DFT results

alpha-germanium(II) selenide (Pnma, orthorhombic), point defect Re(Ge) | r²SCAN+rVV10 (remark: this charge state isn't settled) | nearest-neighbour Re–Ge distance, charge state -2 2.42 Å | off-center distance of the Re dopant, charge state -2 0.96 Å